We ran DFT-r2SCAN on the (112) face of lanthanum platinum borocarbide (space group I4/mmm) and found that its E_vac − E_F is 3.7 eV. We ran DFT-r2SCAN on the (112) face of CeOs2B2C (space group I4/mmm) and found that its E_vac − E_F is 4.2 eV. We ran DFT-r2SCAN on the (211) face of CsCl-type LaIn (space group Pm-3m) and found that its E_vac − E_F is 3.0 eV. We ran DFT-r2SCAN on the (10-14) surface of TiNbC2 (space group R-3m) and found that its E_vac − E_F is 3.8 eV. When the (103) face of YCu2Ga2 (space group I4/mmm) is calculated with DFT-r2SCAN, the E_vac − E_F is 4.2 eV. We ran DFT-r2SCAN on the (110) surface of L10 VIr (space group P4/mmm) and found that its E_vac − E_F is 4.6 eV. When the (211) surface of YHg (space group Pm-3m) is calculated with DFT-r2SCAN, the E_vac − E_F is 3.4 eV.